Crystal & Space group & Case & Theory & Remark & Result \\
\hline
Cl_S in the top S plane paired with the nearest-site Cl_S in the bottom plane of free-standing ML 2H-MoS$_2$ & - & - & r2SCAN+rVV10 + SOC & such values missed their lab check & ε(2+/+) − E$_v$ 0.08 eV; E$_c$ − ε(2+/+) 1.65 eV; ε(+2/+1) − E$_{vac}$ -6.04 eV; ε(+/0) − E$_v$ 0.97 eV; E$_c$ − ε(+/0) 0.76 eV; ε(+1/0) − E$_{vac}$ -5.16 eV \\
the Pt adatom on Al-terminated fluorite PtAl2(111) & - & ideal cut, lowest-energy termination & RPBE & the same calculation in r2SCAN missed its lab check on pure metals' adatoms; a lower form of the defect may exist & migration barrier 1.39 eV; E$_a$ of diffusion, formation energy included, stoichiometric crystal at 300 °C 2.47 eV \\
Gd-doped wurtzite GaN with Gd on 33.3% of cation sites & - & (0001) film at +1% biaxial strain, one quasi-random Ga32Gd16N48 cell & r²SCAN & not checked against measurements & longitudinal bulk acoustic wave velocity along the c axis, open circuit 5.85 km s⁻¹ \\
Li–Ta pair (neutral atoms, isolated) & - & lowest electronic state found, the interaction energy over the bare nuclei's repulsion & scalar-relativistic r2SCAN & not checked against measurements; lacks spin-orbit coupling, which matters here & screening function at r = 2.2 Å -0.000540 \\
electron-impact cracking of HfCl(OH) gas to HfCl⁺ + OH + 2e⁻ & - & - & CCSD(T)//ωB97X-D3(BJ) & not checked against measurements; the spin-orbit correction may lower a closed shell slightly too much & thermodynamic threshold (T = 0 K) 12.89 eV \\
NiAl & Pm-3m & free-standing 0.85 nm diameter [111] nanowire, 24 atoms per repeat, as Al12Ni12 & r²SCAN & - & fractional coordination loss 1 − ⟨Z⟩/Z$_{bulk}$ of the ideal cut (neighbors within 2.97 Å) 29 %; fraction of undercoordinated atoms in the ideal bulk-cut structure 75 % \\
(310)-oriented tetragonal Cu-Al compound CuAl$_2$ surface & I4/mcm & outer planes as cut: Al/Al/Cu2/Al at depths of 0.0/0.1/0.4/0.6 Å, axes: 6.0 × 6.0 × 4.9 Å & rev-vdW-DF2 & not checked against measurements & γ$_{surf}$ 1.38 J/m2 \\
hexagonal Co & P6$_3$/mmc & isolated [10-10] nanowire with a diameter of 0.86 nm, made, 24 atoms per repeat & GGA-PBEsol & - & mean change in bond length after relaxation, relative to the as-cut structure -1.7 %; greatest width of the nanowire between atomic centres 7.4 Å \\
a-HfO$_2$ with an OH site density of 6.7 sites/nm² & - & reaction C3H7Cl2Si* + H* → C3H8 + Cl2Si* at a full inhibitor layer of trichloro(propyl)silane (bound by Si(nPr)Cl3 + H* → SiC3H7Cl2* + HCl; 2.5 per nm²), 1.19 nm² cell & transition-state theory on optB88-vdW//r2SCAN+rVV10 & r2SCAN+rVV10 missed its lab check on layers' densities and losses; a lower path may exist; one patch of a glass that a learned potential made; the loss may only thin the layer; with estimated vibrations & log10(r$_{net}$ / s⁻¹) per site at 150 °C, competing reactions neglected -13.6; log10(r$_{net}$ / s⁻¹) per site at 250 °C, competing reactions neglected -8.6; log10(r$_{net}$ / s⁻¹) per site at 350 °C, competing reactions neglected -5.2; log10(r$_{net}$ / s⁻¹) per site at 450 °C, competing reactions neglected -2.8 \\
Si & - & nearest-neighbor $\mathrm{C_{i}}$–$\mathrm{H_{i}}$ pair, charge +1, Cs symmetry, local vibrational mode: the 2nd highest of 7, a bend or wag of H across its bond to C & PBEsol at r2SCAN's lattice & - & harmonic wavenumber for a supercell of 64 lattice sites with single-k-point sampling 1013 cm-1 \\
a single Cu adatom on one layer of pseudomorphic Ru on Mo(110) & - & - & transition-state theory on r2SCAN+rVV10 & not checked against measurements; the added element's arrangement is assumed; the prefactor is assumed, and may be tenfold off & exchange frequency per pathway with a surface atom at 25 °C 0.094 s⁻¹; exchange frequency per pathway with a surface atom at 100 °C 51 s⁻¹; exchange frequency per pathway with a surface atom at 250 °C 67000 s⁻¹; exchange frequency per pathway with a surface atom at 400 °C 3.6e+06 s⁻¹ \\
4H-SiC & P63mc & P on Si's site, 4H polytype, quasi-cubic (k) Si site, charge +1 & GGA-PBEsol & - & on-site force constant of P along the softest direction 29.3 eV/Å²; intermediate principal value of the onsite force-constant tensor Φ$_{ii}$ of the phosphorus atom 29.7 eV/Å²; on-site force constant of P along the stiffest direction 29.7 eV/Å² \\